## cassiterite (tin dioxide), complex of a Zn-for-Sn substitution and a Ta-for-Sn substitution (Zn_Sn–Ta_Sn), Q = 0, S = 1/2, point group ~Cs
DD-PBE0 on HSE06 geometries results
N↑ − N↓ summed over all O atoms: 1.02 electrons
N↑ − N↓ summed over all Sn atoms: -0.01 electrons
N↑ − N↓ summed over all Ta atoms: 0.00 electrons
N↑ − N↓ summed over all Zn atoms: 0.00 electrons

## monoclinic zirconia, complex of the O vacancy and a Ti-for-Zr substitution (V_O–Ti_Zr), -1 charge state, spin-1/2, at the O site with 3 Zr neighbors at an average distance of 2.09 Å, near-C1 symmetry
HSE06 results
N↑ − N↓ summed over all O atoms: 0.06 electrons
N↑ − N↓ summed over all Ti atoms: 1.09 electrons
N↑ − N↓ summed over all Zr atoms: -0.15 electrons

## wurtzite ZnO [P63mc], Re on Zn's site, charge +3, spin 1, about C3v symmetry
PBEsol on HSE06 geometries results
N↑ − N↓ summed over all O atoms: 0.55 electrons
N↑ − N↓ summed over all Re atoms: 1.33 electrons
N↑ − N↓ summed over all Zn atoms: 0.12 electrons

## rutile TiO2 [P42/mnm], Os on Ti's site, charge 0, spin 1, about D2h symmetry
DD-PBE0 on HSE06 geometries results
N↑ − N↓ summed over all O atoms: 0.53 electrons
N↑ − N↓ summed over all Os atoms: 1.37 electrons
N↑ − N↓ summed over all Ti atoms: 0.10 electrons

## diamond cubic silicon, complex of an O interstitial and Te on a lattice site (O_i–Te_Si), Q = +1, S = 1/2, point group ~Cs
DD-PBE0 on HSE06 geometries results
remark: probably depends on the cell's size
N↑ − N↓ summed over all O atoms: 0.01 electrons
N↑ − N↓ summed over all Si atoms: 0.97 electrons
N↑ − N↓ summed over all Te atoms: 0.02 electrons

## alpha-quartz silica, Te-for-O substitution (Te_O), spin-1/2 center with charge +1 and roughly C1 symmetry
DD-PBE0 on HSE06 geometries results
N↑ − N↓ summed over all O atoms: 0.20 electrons
N↑ − N↓ summed over all Si atoms: 0.00 electrons
N↑ − N↓ summed over all Te atoms: 0.79 electrons